First-principles data

r²SCAN+U gives VAsO2Br [P21/m] an average QTAIM atomic volume of V of 11.6 Å^3, an average QTAIM atomic volume of As of 14.8 Å^3, an average QTAIM atomic volume of O of 12.8 Å^3 and an average QTAIM atomic volume of Br of 30.1 Å^3.